{"compound": "gas-phase reaction AlCl2(NiPr2) → AlCl2(NHiPr) + propene", "method": "r2SCAN-D4//PBE0-D3(BJ)", "remark": "not checked against measurements", "molar enthalpy of reaction, Δ_rH_m, at 298 K [kJ/mol]": 60.0}
{"compound": "gas-phase reaction AlH2Br → AlH + HBr", "method": "rev-vdW-DF2//PBE0-D3(BJ)", "remark": "the same calculation in ωB97M-V missed its lab check", "298 K enthalpy of reaction [kJ/mol]": 261.6}
{"compound": "gas-phase reaction SiH4 + NH3 → SiH3(NH2) + H2", "method": "r2SCAN-D4//PBE0-D3(BJ)", "molar enthalpy of reaction, Δ_rH_m, at 298 K [kJ/mol]": -31.5}
{"compound": "gas-phase reaction SbH2(OtBu) → SbH + tBuOH", "method": "CCSD(T)//PBE0-D3(BJ)", "remark": "not checked against measurements", "molar enthalpy of reaction, Δ_rH_m, at 298 K [kJ/mol]": 85.7}
{"compound": "MoO2F2 + H2O → MoO(OH)2F2 (addition, gas phase)", "method": "PBE0-D3(BJ)//ωB97X-D3(BJ)", "remark": "not checked against measurements", "H(products) − H(reactants) at 298 K [kJ/mol]": -17.2}
{"compound": "gas-phase protolysis Rh(cod)Cp + HI → Rh(cod)I + CpH", "system": "cod: 1,5-cyclooctadiene", "method": "ωB97M-V//ωB97X-D3(BJ)", "remark": "this method missed its lab check on transition metals' reaction enthalpies", "H(products) − H(reactants) at 298 K [kJ/mol]": 56.3, "reaction Gibbs free energy (T = 100 °C, p = 1 bar) [kJ/mol]": 41.6, "reaction Gibbs free energy (T = 200 °C, p = 1 bar) [kJ/mol]": 37.9, "reaction Gibbs free energy (T = 300 °C, p = 1 bar) [kJ/mol]": 34.4, "reaction Gibbs free energy (T = 400 °C, p = 1 bar) [kJ/mol]": 31.1}
{"compound": "gas-phase reaction Al(C2H5)Br2 → Al(C2H5)Br + Br", "method": "ωB97M-V//PBE0-D3(BJ)", "remark": "not checked against measurements", "298 K enthalpy of reaction [kJ/mol]": 422.2}
{"compound": "gas-phase silylation MoH2Cp2 + SiH4 → MoH2(SiH3)Cp + CpH", "method": "r2SCAN-D4//ωB97X-D3(BJ)", "remark": "not checked against measurements", "H(products) − H(reactants) at 298 K [kJ/mol]": 249.8}
{"compound": "gas-phase reaction Al(N(CH3)2)F2 → Al(CH3NCH2)F + HF", "method": "rev-vdW-DF2//PBE0-D3(BJ)", "remark": "not checked against measurements", "298 K enthalpy of reaction [kJ/mol]": 344.5}
{"compound": "gas-phase ligand exchange Pt(acac)2 + SiH2Cl2 → Pt(acac)Cl + SiH2ClOC(CH3)(CHC(CH3)(O))", "system": "acac: acetylacetonate", "method": "PBE0-D3(BJ)//ωB97X-D3(BJ)", "remark": "not checked against measurements", "H(products) − H(reactants) at 298 K [kJ/mol]": 129.8}
{"compound": "gas-phase reaction Rh(EtCp)(cod) → Rh(EtCp) + cod", "system": "cod: 1,5-cyclooctadiene", "method": "CCSD(T)//PBE0-D3(BJ)", "remark": "not checked against measurements", "298 K enthalpy of reaction [kJ/mol]": 394.4}
{"compound": "gas-phase reaction MoOCl4 + H2O2 → MoO(OOH)Cl3 + HCl", "method": "CCSD(T)//ωB97X-D3(BJ)", "remark": "the same calculation in ωB97M-V missed its lab check on transition metals' reaction enthalpies", "H(products) − H(reactants) at 298 K [kJ/mol]": -22.8}
{"compound": "gas-phase reaction Rh(allyl)(chd) + H2 → RhH(chd) + propene", "system": "chd: 1,3-cyclohexadiene", "method": "PBE0-D3(BJ)", "remark": "not checked against measurements", "molar enthalpy of reaction, Δ_rH_m, at 298 K [kJ/mol]": 115.4, "reaction entropy ΔS_r (298 K, 1 bar) [J/(mol K)]": 74}
{"compound": "the gas-phase reaction ZnCl(NHEt) → ZnCl(NH2) + C2H4", "method": "PBE0-D3(BJ)", "remark": "not checked against measurements", "molar enthalpy of reaction, Δ_rH_m, at 298 K [kJ/mol]": 75.4, "reaction entropy ΔS_r (298 K, 1 bar) [J/(mol K)]": 147}
{"compound": "gas-phase reaction CH3CH(CH3)CH3 → CH3C(CH3)CH3 + H", "method": "CCSD(T)//PBE0-D3(BJ)", "remark": "not checked against measurements", "298 K enthalpy of reaction [kJ/mol]": 405.4}
{"compound": "ligand-exchange reaction Ir(acac)(CO)2 + SiH2Cl2 → IrH(CO)2 + SiHCl2OC(CH3)(CHC(CH3)(O)) in the gas phase", "system": "acac: acetylacetonate", "method": "r2SCAN-D4//ωB97X-D3(BJ)", "remark": "not checked against measurements", "H(products) − H(reactants) at 298 K [kJ/mol]": 119.1}
{"compound": "gas-phase reaction Mo(NtBu)2(StBu)2 + H2 → Mo(NtBu)2H(StBu) + tBuSH", "method": "r2SCAN-D4//PBE0-D3(BJ)", "remark": "not checked against measurements", "molar enthalpy of reaction, Δ_rH_m, at 298 K [kJ/mol]": 108.1}
{"compound": "gas-phase reaction SiH3F → SiH2 + HF", "method": "r2SCAN-D4//PBE0-D3(BJ)", "molar enthalpy of reaction, Δ_rH_m, at 298 K [kJ/mol]": 369.3}
{"compound": "gas-phase reaction Y(OiPr)3 → Y(OH)(OiPr)2 + propene", "method": "ωB97M-V//PBE0-D3(BJ)", "remark": "not checked against measurements", "molar enthalpy of reaction, Δ_rH_m, at 298 K [kJ/mol]": 61.7, "reaction Gibbs free energy at 298 K and 1 bar [kJ/mol]": 11, "reaction Gibbs free energy at 500 K and 1 bar [kJ/mol]": -27, "reaction Gibbs free energy at 700 K and 1 bar [kJ/mol]": -64}
{"compound": "gas-phase reaction Ca(OMe)2 → CaH(OMe) + HCHO", "method": "r2SCAN-D4//PBE0-D3(BJ)", "remark": "not checked against measurements", "molar enthalpy of reaction, Δ_rH_m, at 298 K [kJ/mol]": 258.9}
{"compound": "homogeneous gas-phase silylation step Nb(CH3O)5 + SiH4 → Nb(CH3O)4(SiH3) + CH3OH", "method": "r2SCAN-D4//ωB97X-D3(BJ)", "remark": "not checked against measurements", "H(products) − H(reactants) at 298 K [kJ/mol]": 121.1}
{"compound": "the gas-phase reaction Ir(Me-amd)(chd) + H2 → IrH(chd) + HMe-amd", "system": "Me-amd: N,N'-dimethylacetamidinato, chd: 1,3-cyclohexadiene", "method": "PBE0-D3(BJ)", "remark": "not checked against measurements", "molar enthalpy of reaction, Δ_rH_m, at 298 K [kJ/mol]": 135.5, "reaction entropy ΔS_r (298 K, 1 bar) [J/(mol K)]": 67}
{"compound": "gas-phase reaction Al(C2H5)2(CH3O) → Al(C2H5)(CH3O)(CH2) + CH3", "method": "RPBE//PBE0-D3(BJ)", "remark": "not checked against measurements", "298 K enthalpy of reaction [kJ/mol]": 310.1}
{"compound": "gas-phase reaction CoBr2 + NH3 → CoBr(NH2) + HBr", "method": "ωB97M(2)//PBE0-D3(BJ)", "remark": "not checked against measurements", "molar enthalpy of reaction, Δ_rH_m, at 298 K [kJ/mol]": 114.7}
{"compound": "the gas-phase abstraction MoF6 + SiCl3 → MoF5 + SiCl3F", "method": "PBE0-D3(BJ)//ωB97X-D3(BJ)", "remark": "the same calculation in ωB97M-V missed its lab check on transition metals' reaction enthalpies", "H(products) − H(reactants) at 298 K [kJ/mol]": -265.4}
{"compound": "gas-phase ligand exchange between MoO2I2 and SiH2Cl2 to form MoO2ClI and SiH2ClI", "method": "PW6B95-D3(BJ)//ωB97X-D3(BJ)", "remark": "not checked against measurements", "H(products) − H(reactants) at 298 K [kJ/mol]": 19.6}
{"compound": "the gas-phase reaction NCCHO → NCCO + H", "method": "PBE0-D3(BJ)", "remark": "not checked against measurements", "298 K enthalpy of reaction [kJ/mol]": 362.4, "reaction entropy ΔS at T = 298 K and p = 1 bar [J/(mol K)]": 116}
{"compound": "the gas-phase reaction AsH2(tBu) + H2O → AsH(tBu)(OH) + H2", "method": "ωB97M(2)//PBE0-D3(BJ)", "remark": "not checked against measurements", "molar enthalpy of reaction, Δ_rH_m, at 298 K [kJ/mol]": 24.4}
{"compound": "gas-phase reaction CH3C(CH3)C(CH3)CH3 → dmbd + H2", "system": "dmbd: 2,3-dimethylbutadiene", "method": "CCSD(T)//PBE0-D3(BJ)", "remark": "not checked against measurements", "298 K enthalpy of reaction [kJ/mol]": 109.6}
{"compound": "gas-phase protolysis Co(tmeda)Cl2 + N2H4 → Co(NH2NH)(tmeda)Cl + HCl", "system": "tmeda: tetramethylethylenediamine", "method": "PW6B95-D3(BJ)//ωB97X-D3(BJ)", "remark": "the same calculation in ωB97M-V missed its lab check on transition metals' reaction enthalpies", "H(products) − H(reactants) at 298 K [kJ/mol]": 125.7}
{"compound": "gas-phase reaction SiCl3(CH2CH2CH3) + Si(OCH3)(OSiH3)3 → Si(OSiH3)3(OSiCl2(CH2CH2CH3)) + CH3Cl", "system": "second reactant: a molecular model of a methoxy group; surface modeled: silica", "method": "PBE0-D3(BJ)//ωB97X-D3(BJ)", "remark": "not checked against measurements", "H(products) − H(reactants) at 298 K [kJ/mol]": -63.8}
{"compound": "the gas-phase reaction SiI3N(CH3)2 → SiI2N(CH3)2 + I", "method": "optB88-vdW//PBE0-D3(BJ)", "298 K enthalpy of reaction [kJ/mol]": 259.1}